First-principles data

At the B1WC level, trigonal HfTi3Sn2C6 [P3m1, trigonal] shows a calculated band gap E_g of 1.7 eV.

According to GGA-PBEsol, monoclinic KRb3AuICl2 [Pm, monoclinic] has a polycrystalline longitudinal sound velocity of 2.470 km s⁻¹, a transverse acoustic velocity v_T in polycrystalline form of 1.347 km s⁻¹ and a θ_D from the mean sound velocity of 132.6 K.

At the GGA-PBEsol level, rhombohedral SrGeF [R-3m, rhombohedral] (remark: doubtful) shows a relative permittivity ε_r (electronic contribution, averaged over directions) of 9.960 and a long-wavelength index of refraction (isotropic average) of 3.156.

According to GGA-PBEsol, monoclinic Pd6AgAu3In2 [Cm, monoclinic] has a bulk modulus B of 169 GPa.

According to MACE-MPA-0 (machine-learned potential), monoclinic ordered Mg0.6Zn0.4O [C2/m, monoclinic] has a frequency of the lowest Γ-point optical mode (negative values denote imaginary frequencies) of 127.9 cm^-1.

At the r²SCAN level, cubic ErAu5 [F-43m, cubic] shows an electronic DOS in a window of about ±0.2 eV centered on the Fermi energy of 1.720 states/eV per atom, an electron spin polarization in an energy window around E_F of -71.63 % and a highest spin moment of any atom of 2.585 μ_B.

According to HSE06+D3, hexagonal ZrS2 (zirconium disulphide) [P6_3mc, hexagonal] (uniaxially strained by +3.6% along [0001], zero transverse strain) has a calculated band gap E_g of 2.0 eV. As measured, unstrained ZrS2 (1T, P-3m1) has a band gap of 1.68 eV.

At the DFT-LDA level, rhombohedral ordered PbGe0.75Sn0.25 [R3m, rhombohedral] shows a mean atomic volume of 32 Å³/atom.

According to DFT-LDA, Na4ZnAs2 [R-3m] has a hole effective mass m_h* harmonically averaged over directions of 0.648 m₀.

According to GGA-PBEsol, Hf3FeCo2Pt6 [C2/m] (remark: doubtful: it relaxed to a cell whose proportions differ from the given one's by over 8%) has a ΔH_f of -0.8 eV per atom.

At the r²SCAN level, Ba4Si2SeS7 [P1] shows a relative permittivity ε_r (electronic contribution, averaged over directions) of 4.503 and a long-wavelength index of refraction (isotropic average) of 2.122.

At the GGA-PBEsol level, orthorhombic Al3GaSb2Bi2 [Fmm2, orthorhombic] shows a bulk modulus B of 47 GPa.

At the PET-OMat-S+D3(BJ) (machine-learned potential) level, ZnSiPBi [I212121] shows a frequency of the lowest Γ-point optical mode (negative values denote imaginary frequencies) of 48.01 cm^-1.

According to HSE, Ni3In [I4/mmm] has a single-crystal elastic constant C13 of 156.8 GPa, a single-crystal elastic constant C33 of 188.4 GPa, a single-crystal elastic constant C44 of 92.58 GPa, a Poisson's ratio (Voigt–Reuss–Hill average) of 0.355, a polycrystalline longitudinal sound velocity of 4.979 km s⁻¹ and a transverse acoustic velocity v_T in polycrystalline form of 2.359 km s⁻¹.

At the PET-OMAD-S (machine-learned potential) level, Cd2Si [Fm-3m] shows a bulk modulus B of 64 GPa.

According to TM, tetragonal Sc4AsS4 [I4/m, tetragonal] has an electronic DOS in a window of about ±0.2 eV centered on the Fermi energy of 0.270 states/eV per atom.

According to GGA-PBEsol, tetragonal CoNiIr4 [P4/mmm, tetragonal] has an electronic DOS in a window of about ±0.2 eV centered on the Fermi energy of 1.205 states/eV per atom, an electron spin polarization in an energy window around E_F of -2.93 %, a G_Hill of 189.7 GPa, an E_VRH of 476.1 GPa, a single-crystal elastic constant C11 of 612.3 GPa and a single-crystal elastic constant C12 of 166.5 GPa.

At the AM05 level, trigonal Ga4PAsSb2 [P3m1, trigonal] shows a mean atomic volume of 25 Å³/atom.

According to GGA-PBEsol, orthorhombic lanthanum yttriate [Pnma, orthorhombic] has a frequency of the lowest Γ-point optical mode (negative values denote imaginary frequencies) of 61.65 cm^-1, a relative permittivity ε_r (electronic contribution, averaged over directions) of 4.654 and a long-wavelength index of refraction (isotropic average) of 2.157.

At the PET-MAD-S 1.6 (machine-learned potential) level, trigonal PbSi4C5 [P3m1, trigonal] shows a G_Hill of 131.5 GPa, an E_VRH of 317.8 GPa, a single-crystal elastic constant C11 of 387.2 GPa, a single-crystal elastic constant C12 of 95.72 GPa, a single-crystal elastic constant C13 of 65.40 GPa and a single-crystal elastic constant C33 of 406.6 GPa.

At the r2SCAN+D3(BJ) level, rhombohedral Ba3W2O9 [R-3m, rhombohedral] shows a relative permittivity ε_r (electronic contribution, averaged over directions) of 4.492, a long-wavelength index of refraction (isotropic average) of 2.119 and a birefringence Δn (n_e − n_o) of -0.132.

At the r²SCAN level, Ti2TaNbC4 [Pmmm] shows an electronic DOS in a window of about ±0.2 eV centered on the Fermi energy of 0.290 states/eV per atom.

According to GGA-PBEsol, orthorhombic ordered Ba0.75Ca0.25Se [Cmmm, orthorhombic] has a ΔH_f of -2.0 eV per atom.

At the r2SCAN+D3(BJ)-ATM level, Cu2InAlS4 [I-42m] shows a ΔH_f of -0.9 eV per atom.

At the r²SCAN level, BeCd4STe4 [Imm2] shows a mean atomic volume of 30 Å³/atom.

According to DD-r2SCANH, Tl2KGaF6 [Fm-3m] has a calculated smallest valence-to-conduction band gap at the same k-point of 7.660 eV.

At the r²SCAN level, cubic ordered Mg0.75Hg0.25S [P-43m, cubic] shows a ΔH_f of -1.3 eV per atom.

At the HISS level, monoclinic VSn3S5Se3 [Pm, monoclinic] shows a highest spin moment of any atom of 1.293 μ_B.

According to r²SCAN, hexagonal MoN (molybdenum mononitride) [P6_3/mmc, hexagonal] (biaxially strained by +2.4% in the (11-20) plane, cell otherwise fixed) has a frequency of the lowest Γ-point optical mode (negative values denote imaginary frequencies) of 94.05 cm^-1.

According to PET-MAD-S 1.6 (machine-learned potential), rhombohedral ordered HgS0.2Te0.8 [R3m, rhombohedral] has a ΔH_f of -0.2 eV per atom.

At the GGA-PBEsol level, orthorhombic Ca2ZnSi [Amm2, orthorhombic] shows a bulk modulus B of 44 GPa.

According to SCAN, tetragonal ordered In0.5Ga0.5 [P4/mmm, tetragonal] has an electronic DOS in a window of about ±0.2 eV centered on the Fermi energy of 0.387 states/eV per atom.